Computed values

ZnSeO3 in Pnma by HSE => calculated bandgap energy 5.20 eV